LuAlSi (Cmcm) was studied in r2SCAN (remark: not checked against measurements), where its square of the intraband plasma energy along the a axis equals 29.3 eV², its squared Drude plasma frequency (ħω_p)² along b equals 11.6 eV² and its c-axis Drude plasma energy squared equals 20.7 eV².